Calculated properties

- orthorhombic Sr2BeMnO5 [Imma]: HSE06 calculated band gap 1.65 eV
- orthorhombic MgAlVO4 [Imma], (110) facet: r2SCAN adsorption energy of whole CH4 in r2SCAN -0.22 eV
- orthorhombic Ho3Cu3AlSi2 [Pnma]: r2SCAN shear modulus 61 GPa, Young's modulus 151 GPa
- tetragonal CdZn3Sn4N8 [P-4]: r²SCAN+rVV10 magnetic moment 0.00 μB per atom
- Zr6CuAu2 [Fmmm], (100) surface: PBEsol surface energy 1.85 J/m²
- Ac3Ni4Rh2B6C3 [I4/mmm]: r2SCAN density 8.86 g/cm³, energy above competing phases 42 meV/atom, cohesive energy 6.00 eV/atom, states at Fermi level 0.26 per eV per atom
- trigonal BaCu2GeSe4 [P3_121]: r2SCAN volume 25.0 Å³ per atom
- rhombohedral Rb2CoTe3O12 [R-3m]: r²SCAN+U bulk modulus 124 GPa
- monoclinic GdCu8Cd3AlSn3Se4S12 [Pm]: r2SCAN (remark: the magnetic order is undecided) largest atomic moment 6.95 μB, magnetisation 0.12 T, lead of parallel spins over the best other order -1 meV per magnetic atom
- monoclinic Ac4TeSeS4 [P2/m]: r²SCAN+rVV10 magnetic moment 0.00 μB per atom
- cubic Lu4Pd2N [Fd-3m]: r2SCAN density 11.43 g/cm³, energy above competing phases 41 meV/atom, cohesive energy 5.40 eV/atom, states at Fermi level 0.20 per eV per atom
- BaLaZr3Os2SnS [P4/nmm]: r2SCAN volume 25.2 Å³ per atom